First-principles data

CHCHCCHCH(ads) on CoSi2(110) with Co/Si termination was studied in rev-vdW-DF2, where its q_ads (Bader) equals -2.26 e, its ΔΦ (after minus before adsorption) at one adsorbate per 1.21 nm² equals -0.58 eV and its highest harmonic vibrational frequency of the adsorbate equals 3047 cm^-1. The reaction N-H* + Hf(NMe2)4 → N-Hf(NMe2)3* + HNMe2 (Hf(NMe2)4 = tetrakis(dimethylamido)hafnium) at a full inhibitor layer of bis(dimethylamino)dimethylsilane (bound by SiMe2(NMe2)2 + H* → SiC4H12N* + C2H7N; 2.0 per nm²) on β-Si3N4(0001) with 6.0 OH/nm² and 6.0 NH/nm² (10 Pa gas pressure, 1.50 nm² cell) was studied in transition-state theory on HSE06-D3(BJ)//r²SCAN+rVV10 (remark: not checked against measurements; a surface atom is drawn up, over an unknown barrier; from a constrained structure, not a true saddle; other bonds change too; the slab has a lower form; with estimated vibrations), where its log10 k_fwd (k_fwd in s⁻¹, adsorbed reactant) at 250 °C equals -39.4. Within B2GP-PLYP-D3(BJ)//ωB97X-D3(BJ), the gas-phase ion-pair formation e⁻ + BOBr → BO⁻ + Br⁺ + e⁻ (remark: not checked against measurements) is found to have a thermochemical threshold Eth(0 K) of 13.57 eV. Within r²SCAN+rVV10, HfCl4 adsorbed on a full inhibitor layer of CF3COOH (bound by CF3COOH → C2O2F3* + ½ H2; 6.1 per nm²) on clean Cu(111) (surface cell area 1.48 nm²) (remark: not checked against measurements) is found to have an energy of molecular adsorption, with negative values meaning bound of -0.39 eV.